{"compound": "Na on Ti's site in amorphous Ti42C17N41", "system": "mean over sites", "method": "RPBE on r2SCAN geometries", "remark": "not checked against measurements; a learned potential made the glass; only 1 site gave a value; sites were chosen for an easy hop of the host's atom", "E_m (hop into adjacent Ti vacancy) [eV]": 1.10, "ΔE_a vs Ti self-diffusion, vacancy hop (barrier difference − binding) [eV]": -0.37}
{"compound": "W on Ti's site in amorphous Ti38B25N37", "system": "mean over sites", "method": "PBEsol on r2SCAN geometries", "remark": "not checked against measurements; a learned potential made the glass; the electronic state varies in some hops; sites were chosen for an easy hop of the host's atom", "E_m (hop into adjacent Ti vacancy) [eV]": 2.05, "ΔE_a vs Ti self-diffusion, vacancy hop (barrier difference − binding) [eV]": 0.91}
{"compound": "Mg substituting for Ti in amorphous TiSi", "system": "mean over sites", "method": "r²SCAN", "remark": "not checked against measurements; a learned potential made the glass; sites were chosen for an easy hop of the host's atom", "E_m (hop into adjacent Ti vacancy) [eV]": 0.38}
{"compound": "Rh substituting for Ti in amorphous Ti₃₈B₂₅N₃₇", "system": "mean over sites", "method": "r²SCAN", "remark": "not checked against measurements; a learned potential made the glass; sites were chosen for an easy hop of the host's atom", "E_m (hop into adjacent Ti vacancy) [eV]": 1.41}
{"compound": "Sn on Ti's site in amorphous Ti42C17N41", "system": "mean over sites", "method": "r²SCAN", "remark": "not checked against measurements; a learned potential made the glass; some hops end in hardly any well; sites were chosen for an easy hop of the host's atom", "E_m (hop into adjacent Ti vacancy) [eV]": 0.78}
{"compound": "Al on Ti's site in amorphous Ti42Si8N50", "system": "mean over sites", "method": "RPBE on r2SCAN geometries", "remark": "not checked against measurements; a learned potential made the glass; sites were chosen for an easy hop of the host's atom", "E_m (hop into adjacent Ti vacancy) [eV]": 0.65}
{"compound": "Mg substituting for Ti in amorphous Ti₄₂C₁₇N₄₁", "system": "mean over sites", "method": "PBEsol on r2SCAN geometries", "remark": "not checked against measurements; a learned potential made the glass; sites were chosen for an easy hop of the host's atom", "E_m (hop into adjacent Ti vacancy) [eV]": 0.43}
{"compound": "In on Ti's site in amorphous Ti42C17N41", "system": "mean over sites", "method": "RPBE on r2SCAN geometries", "remark": "not checked against measurements; a learned potential made the glass; some hops end in hardly any well; sites were chosen for an easy hop of the host's atom", "E_m (hop into adjacent Ti vacancy) [eV]": 0.40}
{"compound": "Ag on Ti's site in amorphous Ti38B25N37", "system": "mean over sites", "method": "PBEsol on r2SCAN geometries", "remark": "not checked against measurements; a learned potential made the glass; only 1 site gave a value; sites were chosen for an easy hop of the host's atom", "E_m (hop into adjacent Ti vacancy) [eV]": 0.26, "ΔE_a vs Ti self-diffusion, vacancy hop (barrier difference − binding) [eV]": -0.71}
{"compound": "Al on Ti's site in amorphous Ti47N33O20", "system": "mean over sites", "method": "PBEsol on r2SCAN geometries", "remark": "not checked against measurements; a learned potential made the glass; sites were chosen for an easy hop of the host's atom", "E_m (hop into adjacent Ti vacancy) [eV]": 0.41}